DFT (r2SCAN) predicts that the F–N complex (FO–NO) in ordered Hf$_{0.5}$Zr$_{0.5}$O$_2$ (Pc) (polar orthorhombic phase, Hf and Zr in alternate (001) planes, charge 0, on the O site with 2 Zr at 2.04 to 2.16 Å and 1 Hf at 2.13 Å and the O site with 2 Hf at 2.12 to 2.24 Å and 2 Zr at 2.15 to 2.26 Å, atom: N with 2 Zr at 2.10 to 2.20 Å, 2 Hf at 2.12 to 2.17 Å, 1 F at 2.53 Å and 4 O at 2.60 to 2.72 Å, part of the defect) has a ground-state Bader charge of N of -1.67 e.

DFT (r2SCAN) predicts that a Zn atom (bonded to 4 O; 2.53 Å from the defect) at interstitial H (charge -1; as a hydroxyl; nearest metals Zn at 2.3 Å, Zn at 2.5 Å, Zn at 2.6 Å, In at 2.7 Å and Ga at 3.3 Å) in amorphous InGaZnO$_4$ (remark: not checked against measurements; a learned potential made the glass; it may ionize in a larger cell; metals trap two of the electrons, and in HSE06 such forms are almost never as stable as charge +1; without the cell's charged background, about 0.2 eV higher per unit of positive charge; with the core hole its sign may differ) has an initial-state Zn 1s core-level binding energy shift relative to the Zn average in the defect-free film of -0.03 eV and an initial-state contribution to the Zn 1s binding energy shift, referenced to the same atom with no defect present of 0.48 eV.